Task: estimate the PBE result for FeCo (space group Pm-3m) (on the lattice of FePd).
Answer: average electron speed at the Fermi level 4.643 10⁵ m/s and largest local magnetic moment (spin contribution) 2.968 μ_B
As measured, unstrained FeCo (Pm-3m) has an ordered moment of 2.9 μB (for Fe, ordered alloy, neutron diffraction and magnetometer).

Q: What does PBE give for ordered Si₀.₅Ge₀.₅ (space group P6₃/mmc)?
A: The average electron speed at the Fermi level is 11.78 10⁵ m/s and the energy difference ΔE with respect to the Pmna phase is 325.1 meV/atom.

Q: What does WC give for FeCoCuPb (space group F-43m)?
A: The average electron speed at the Fermi level is 4.152 10⁵ m/s and the largest local magnetic moment (spin contribution) is 2.865 μ_B.

Task: estimate the r2SCAN result for FePt2Ni (space group P4/mmm) (+1% biaxial strain in the (110) plane) (remark: doubtful).
Answer: average electron speed at the Fermi level 4.389 10⁵ m/s

Q: What does PBE give for InGaNSb (space group R3m) (+2% equibiaxial strain in (0001)) (remark: doubtful)?
A: The average electron speed at the Fermi level is 4.580 10⁵ m/s and the strain energy is 6.181 meV/atom.

Q: What does PBEsol give for TiMoN₂ (space group P-3m1) (pressurized to 15 GPa) (remark: doubtful)?
A: The average electron speed at the Fermi level is 3.675 10⁵ m/s.

Q: What does PBE give for AuAg (space group Pm-3m) (remark: doubtful)?
A: The average electron speed at the Fermi level is 11.33 10⁵ m/s.

Task: estimate the r2SCAN result for ZrN (space group P6₃/mmc) (remark: doubtful).
Answer: average electron speed at the Fermi level 4.882 10⁵ m/s

Q: What does PBE give for WRuAgAl (space group F-43m) (keeping the TaRuAgAl lattice)?
A: The average electron speed at the Fermi level is 2.851 10⁵ m/s.

Q: What does r2SCAN give for TaSi (space group P63/mmc) (at 4.5 GPa) (remark: doubtful)?
A: The average electron speed at the Fermi level is 4.158 10⁵ m/s.

Q: What does LDA give for AgSn (space group Pm-3m) (remark: doubtful)?
A: The average electron speed at the Fermi level is 11.62 10⁵ m/s.

Task: estimate the r2SCAN result for Pd₂AgLi (space group Fm-3m) (keeping the Pd₂AgCu lattice).
Answer: average electron speed at the Fermi level 4.215 10⁵ m/s

Q: What does LDA give for ScPd₃ (space group Pm-3m) (keeping the LaPd₃ lattice)?
A: The average electron speed at the Fermi level is 3.642 10⁵ m/s.

Task: estimate the r2SCAN result for La₂CdPb (space group Amm2).
Answer: average electron speed at the Fermi level 1.867 10⁵ m/s

Q: What does r2SCAN+D3(BJ) give for InGaPBi (space group P3m1)?
A: The average electron speed at the Fermi level is 3.573 10⁵ m/s.

Task: estimate the r2SCAN result for hcp Ni (space group P6₃/mmc) (+1.6% strain applied along the [1-100] axis) (remark: doubtful).
Answer: average electron speed at the Fermi level 2.485 10⁵ m/s

Q: What does r2SCAN give for ordered NbAs₀.₅P₀.₅ (space group Imm2) (remark: doubtful: the k-mesh, or the interpolation on it, may be too coarse)?
A: The average electron speed at the Fermi level is 3.338 10⁵ m/s.

Task: estimate the PBE result for MgPb (space group R-3m) (keeping the InPb lattice) (remark: doubtful).
Answer: average electron speed at the Fermi level 10.49 10⁵ m/s

Task: estimate the PBEsol result for NbAl (space group Cmmm) (remark: doubtful).
Answer: average electron speed at the Fermi level 5.405 10⁵ m/s

Task: estimate the PBE result for NiGaZn₂ (space group P4/mmm) ((001)-plane biaxial strain: +1.5%, cell clamped out of plane) (remark: doubtful).
Answer: average electron speed at the Fermi level 6.653 10⁵ m/s and strain energy 2.856 meV/atom

Task: estimate the vdW-DF2 result for CuPt (space group P4/mmm) (pressurized to 1.5 GPa).
Answer: average electron speed at the Fermi level 4.267 10⁵ m/s

Task: estimate the WC result for Al2Cu (space group P4/mmm) (remark: doubtful).
Answer: average electron speed at the Fermi level 10.03 10⁵ m/s

Task: estimate the PBE result for WC-type HfN (pressurized to 5 GPa) (remark: doubtful).
Answer: average electron speed at the Fermi level 3.519 10⁵ m/s

Task: estimate the LDA result for MnTe (space group P6₃/mmc).
Answer: average electron speed at the Fermi level 2.803 10⁵ m/s, spin polarization around the Fermi energy -25.82 % and largest local magnetic moment (spin contribution) 1.813 μ_B
In experiments on MnTe (NiAs type, P63/mmc), the ordered moment is 5 μB (for Mn).

Task: estimate the LDA result for NbCu (space group P6₃/mmc).
Answer: average electron speed at the Fermi level 2.783 10⁵ m/s

Task: estimate the r2SCAN result for simple cubic As.
Answer: average electron speed at the Fermi level 17.28 10⁵ m/s, G_Hill 46.59 GPa, VRH Young's modulus 119.4 GPa, elastic stiffness coefficient c11 210.4 GPa, elastic stiffness coefficient c12 31.54 GPa and elastic stiffness coefficient c44 29.15 GPa
When As (R-3m) is measured, the Young's modulus is 75.8 GPa.

Q: What does PBE give for AuCu3-type ScIn₃ (-2.4% strain applied along the [111] axis) (remark: doubtful)?
A: The average electron speed at the Fermi level is 5.695 10⁵ m/s.

Q: What does PBE+D4 give for rock-salt AgF (space group Fm-3m)?
A: The average electron speed at the Fermi level is 2.043 10⁵ m/s.

Q: What does PBE give for body-centered cubic Au?
A: The average electron speed at the Fermi level is 13.64 10⁵ m/s.

Task: estimate the PBEsol result for HfZrCSe (space group R3m) (-2.4% biaxial strain in the (0001) plane) (remark: doubtful).
Answer: average electron speed at the Fermi level 5.227 10⁵ m/s

Q: What does r2SCAN give for SrPb₃ (space group Pm-3m) (+1% equibiaxial strain in (111)) (remark: doubtful)?
A: The average electron speed at the Fermi level is 5.416 10⁵ m/s.

Task: estimate the PBE result for InS (space group P6₃mc).
Answer: average electron speed at the Fermi level 3.987 10⁵ m/s